formula  symmetry  case  method  dNN(Zn–As) at q = -1 [angstrom]  off-center displacement of Zn (charge state -1) [angstrom]
zinc-blende InAs  No. 216  Zn_In center  DD-RSH-CAM  2.49  0.03